Relaxed structures from a DFT study of the step O-H* + MoO2Cl2 → O-MoO2Cl* + HCl on Si(111), with one OH on each top Si atom

They can include metastable forms, forms that only their symmetry keeps from distorting, and reference structures, such as a clean host or a free molecule. Many lattices were held, and may come from another functional. Learned potentials proposed many of the starting structures, and made any amorphous part.

A slab (1 Cl, 17 H, 1 Mo, 11 O and 54 Si atoms), relaxed in r2SCAN+rVV10 with the first 27 atoms held:
84
Lattice="11.531 0 0 -5.7655 9.9861 0 0 0 23" pbc="T T F"
H 1.922 1.11 4.75
H 5.765 1.11 4.75
H 9.609 1.11 4.75
H 0 4.439 4.75
H 3.844 4.439 4.75
H 7.687 4.439 4.75
H -1.922 7.768 4.75
H 1.922 7.768 4.75
H 5.765 7.768 4.75
Si 1.922 1.11 6.245
Si 5.766 1.11 6.245
Si 9.609 1.11 6.245
Si 0 4.438 6.245
Si 3.844 4.438 6.245
Si 7.687 4.438 6.245
Si -1.922 7.767 6.245
Si 1.922 7.767 6.245
Si 5.766 7.767 6.245
Si 0 0 7.03
Si 3.844 0 7.03
Si 7.687 0 7.03
Si -1.922 3.329 7.03
Si 1.922 3.329 7.03
Si 5.766 3.329 7.03
Si -3.844 6.658 7.03
Si 0 6.658 7.03
Si 3.844 6.658 7.03
Si -0.004 0.009 9.382
Si -1.92 3.336 9.379
Si 1.915 3.327 9.373
Si 5.762 3.328 9.37
Si 0 6.656 9.381
Si 3.849 6.661 9.384
Si 7.688 6.652 9.382
Si -1.913 9.983 9.37
Si 1.923 9.984 9.374
Si 3.84 2.216 10.137
Si 7.685 2.219 10.137
Si -3.84 8.88 10.141
Si -0.003 2.225 10.18
Si 1.928 5.544 10.155
Si 5.766 5.54 10.174
Si -1.92 5.551 10.183
Si 0.007 8.874 10.166
Si 3.844 8.883 10.18
Si -0.009 2.211 12.54
Si 3.839 2.19 12.477
Si 7.668 2.211 12.474
Si -1.919 5.535 12.544
Si 1.936 5.519 12.502
Si 5.759 5.504 12.538
Si -3.806 8.88 12.486
Si 0.012 8.861 12.519
Si 3.825 8.895 12.549
Si 5.79 7.761 13.178
Si 1.921 1.096 13.291
Si 5.758 1.092 13.277
Si 9.576 1.142 13.319
Si 0.016 4.43 13.309
Si 3.834 4.377 13.312
Si 7.69 4.407 13.307
Si 1.921 7.718 13.298
Si -1.909 7.753 13.308
O 5.722 1.002 14.94
O 5.862 7.782 14.876
O 1.954 0.968 14.953
O 9.427 1.315 14.959
O 3.817 4.121 14.951
O 0.055 4.367 14.971
O 7.594 4.358 14.968
O 1.906 7.51 14.952
O -1.919 7.71 14.969
H 2.009 1.805 15.43
H 5.614 1.844 15.398
H 8.285 3.846 15.406
H 0.241 5.204 15.414
H -1.892 8.568 15.41
H 2.041 8.283 15.515
H 9.59 0.566 15.554
H 3.908 4.872 15.562
Mo 5.118 7.765 16.532
O 3.922 8.983 16.574
O 4.356 6.269 16.767
Cl 6.666 8.126 18.128

A slab (1 Cl, 17 H, 1 Mo, 11 O and 54 Si atoms), relaxed in rev-vdW-DF2 with the first 27 atoms held:
84
Lattice="11.531 0 0 -5.7655 9.9861 0 0 0 23" pbc="T T F"
H 1.922 1.11 4.75
H 5.765 1.11 4.75
H 9.609 1.11 4.75
H 0 4.439 4.75
H 3.844 4.439 4.75
H 7.687 4.439 4.75
H -1.922 7.768 4.75
H 1.922 7.768 4.75
H 5.765 7.768 4.75
Si 1.922 1.11 6.245
Si 5.766 1.11 6.245
Si 9.609 1.11 6.245
Si 0 4.438 6.245
Si 3.844 4.438 6.245
Si 7.687 4.438 6.245
Si -1.922 7.767 6.245
Si 1.922 7.767 6.245
Si 5.766 7.767 6.245
Si 0 0 7.03
Si 3.844 0 7.03
Si 7.687 0 7.03
Si -1.922 3.329 7.03
Si 1.922 3.329 7.03
Si 5.766 3.329 7.03
Si -3.844 6.658 7.03
Si 0 6.658 7.03
Si 3.844 6.658 7.03
Si -0.006 0.011 9.392
Si -1.921 3.337 9.389
Si 1.914 3.327 9.382
Si 5.762 3.328 9.378
Si 0.001 6.656 9.39
Si 3.849 6.661 9.394
Si 7.688 6.652 9.392
Si -1.914 9.982 9.378
Si 1.922 9.984 9.383
Si -0.005 2.226 10.202
Si 3.839 2.216 10.152
Si 7.685 2.22 10.155
Si 1.929 5.544 10.174
Si 5.766 5.539 10.195
Si -1.92 5.552 10.203
Si -3.842 8.881 10.159
Si 0.006 8.875 10.183
Si 3.842 8.883 10.2
Si 3.839 2.186 12.498
Si 7.667 2.209 12.501
Si 1.938 5.514 12.53
Si -3.803 8.88 12.513
Si 0.01 8.859 12.544
Si -0.01 2.21 12.572
Si -1.919 5.533 12.573
Si 5.759 5.498 12.569
Si 3.82 8.895 12.58
Si 5.789 7.76 13.202
Si 1.922 1.096 13.325
Si 5.756 1.09 13.309
Si 0.017 4.431 13.345
Si 3.834 4.369 13.348
Si 7.692 4.404 13.344
Si 1.916 7.713 13.33
Si -1.909 7.752 13.343
Si 9.574 1.141 13.357
O 5.864 7.784 14.916
O 1.964 0.964 15.002
O 5.711 0.988 14.988
O 9.418 1.327 15.011
O 3.821 4.089 15
O 0.056 4.367 15.024
O 7.592 4.354 15.02
O 1.884 7.488 14.998
O -1.918 7.704 15.02
H 2.037 1.812 15.481
H 5.587 1.839 15.451
H 8.278 3.816 15.46
H 0.254 5.214 15.467
H -1.882 8.571 15.465
H 9.593 0.574 15.617
H 3.932 4.842 15.624
H 2.025 8.262 15.575
Mo 5.13 7.76 16.585
O 3.919 8.982 16.631
O 4.372 6.247 16.821
Cl 6.693 8.129 18.172

A slab (1 Cl, 17 H, 1 Mo, 11 O and 54 Si atoms), relaxed in PBEsol with the first 27 atoms held:
84
Lattice="11.531 0 0 -5.7655 9.9861 0 0 0 23" pbc="T T F"
H 1.922 1.11 4.75
H 5.765 1.11 4.75
H 9.609 1.11 4.75
H 0 4.439 4.75
H 3.844 4.439 4.75
H 7.687 4.439 4.75
H -1.922 7.768 4.75
H 1.922 7.768 4.75
H 5.765 7.768 4.75
Si 1.922 1.11 6.245
Si 5.766 1.11 6.245
Si 9.609 1.11 6.245
Si 0 4.438 6.245
Si 3.844 4.438 6.245
Si 7.687 4.438 6.245
Si -1.922 7.767 6.245
Si 1.922 7.767 6.245
Si 5.766 7.767 6.245
Si 0 0 7.03
Si 3.844 0 7.03
Si 7.687 0 7.03
Si -1.922 3.329 7.03
Si 1.922 3.329 7.03
Si 5.766 3.329 7.03
Si -3.844 6.658 7.03
Si 0 6.658 7.03
Si 3.844 6.658 7.03
Si 11.524 0.01 9.386
Si -1.922 3.338 9.379
Si 1.91 3.327 9.369
Si 5.767 3.331 9.369
Si -3.842 6.656 9.385
Si 0 6.655 9.38
Si 3.853 6.66 9.385
Si -1.917 9.981 9.369
Si 1.924 9.983 9.373
Si 3.839 2.219 10.117
Si 7.686 2.216 10.139
Si 1.93 5.543 10.146
Si -0.008 2.227 10.183
Si 5.77 5.541 10.183
Si -1.92 5.553 10.186
Si -3.844 8.883 10.153
Si 0.006 8.876 10.158
Si 3.841 8.879 10.187
Si 3.835 2.187 12.449
Si -0.017 2.209 12.544
Si 7.663 2.198 12.479
Si -1.917 5.531 12.547
Si 1.942 5.509 12.49
Si -3.797 8.883 12.507
Si 0.016 8.86 12.508
Si 5.766 5.493 12.552
Si 3.816 8.886 12.56
Si 5.792 7.758 13.179
Si 1.921 1.109 13.292
Si 5.739 1.09 13.27
Si 9.573 1.132 13.33
Si 0.023 4.431 13.308
Si 3.835 4.362 13.31
Si 7.7 4.392 13.314
Si 1.909 7.702 13.301
Si -1.894 7.75 13.312
O 5.654 1.02 14.942
O 5.843 7.784 14.897
O 1.981 1.035 14.962
O 9.464 1.296 14.982
O 3.823 4.072 14.953
O 7.621 4.326 14.982
O 0.084 4.391 14.979
O 1.831 7.481 14.955
O -1.874 7.723 14.981
H 2.044 1.907 15.397
H 5.404 1.866 15.36
H 8.269 3.721 15.39
H 0.295 5.25 15.392
H -1.698 8.587 15.398
H 2.219 8.168 15.54
H 9.486 0.49 15.55
H 3.935 4.831 15.578
Mo 5.02 7.735 16.507
O 3.752 8.897 16.457
O 4.316 6.197 16.691
Cl 6.422 8.157 18.203
